| formula | system | theory | remark | result |
|---|---|---|---|---|
| Si0.5Ge0.5(100)-(2×1), with one H on each dimer atom | etch step (*Ge)(*Si)(*SiH)GeF + HF(g) + H2O(g) → (*Si)(*SiH)GeF2 + *GeH + H2O(g) (HF breaking the Ge-Ge back bond, with H2O as the proton's relay), at the Ge that starts bonded to F at 1.77, Si at 2.40, Si at 2.47 and Ge at 2.44 Å, whose 2.44 Å bond breaks, 1.22 nm² cell | r2SCAN+rVV10 | one random arrangement of the alloy | change in outward dipole moment per cell after the reaction step and removal of any gaseous product, relative to the surface before the step -0.16 e Å |
| Ge(111), with one H on each top Ge atom | etch step (*Ge)Ge(OH)3 + HF(g) → *GeH + GeF(OH)3(g) (HF breaking the last Ge-Ge back bond), 1.25 nm² cell | r2SCAN+rVV10 | - | change in outward dipole moment per cell from the initial surface to the transition state -0.16 e Å; Hirshfeld charge on the reacting F atom at the transition state -0.24 e; Hirshfeld charge on the reacting H atom at the transition state 0.01 e; change in outward dipole moment per cell after the reaction step and removal of any gaseous product, relative to the surface before the step 0.08 e Å |
| a-SiO$_2$ with a surface fluorine concentration of 4.1 at./nm² | etch step (*O)3SiF + COF2(g) → (*O)2SiF2 + *OCOF (COF2 breaking the Si-O back bond), reacting Si: initial d(Si-F) = 1.56 Å, d(Si-O) = 1.61, 1.62, 1.64 Å, 1.64 Å bond broken, 1.45 nm² supercell | r2SCAN+rVV10 | one patch of a glass that a learned potential made; one site of one small amorphous model; the surface is metastable, as it has a lower form | change in outward dipole moment per cell from the initial surface to the transition state -0.13 e Å; change in surface-normal dipole per cell with products adsorbed vs. the pre-reaction surface (outward positive) -0.03 e Å |